DFT results

ilmenite-type ZnMnO3 by PBEsol => volume per atom 9.6 Å³ per atom
Ru3Mo3N4 (P4mm), at the lattice parameters of Nb3Mo3N4 by r2SCAN => net magnetic moment μ 0.22 μB per atom
LiBaAs (P63/mmc) by QSGW => calculated band gap 1.94 eV
Zr2PbGeS6Se2 (Cm) by rVV10 => harmonic average of the effective mass of holes over crystal directions 0.471 mₑ, arithmetic mean of the Voigt and Reuss shear moduli 16.25 GPa, Hill Young's modulus EH 40.69 GPa, max. Γ phonon freq. (computed cell) 493.1 cm^-1, Poisson's ratio νH in the Hill approximation 0.252
Ga5AlP4Sb2 (Pmm2), (001) in-plane biaxial strain of -1.5% by HSE06 => unit-cell parameter a 3.958 Å, unit cell dimension b 11.89 Å, unit cell dimension c 5.762 Å, crystal density 4.550 g/cm³, mean nearest-neighbour (NN) spacing 2.409 Å, shortest center-to-vertex distance in the Ga coordination polyhedron 2.357 Å
MgSc2SiN4 (I-42m), at the lattice parameters of MgGa2SiN4 by PBEsol (remark: without LO-TO splitting) => ω_max(Γ) 862 cm^-1
Al5Sb3O3 (Pmm2) by HSE06 => volume per atom 22.6 Å³ per atom
wurtz-stannite AgCd2GaSe4 (Pmn21) by r2SCAN => formation energy -0.65 eV atom⁻¹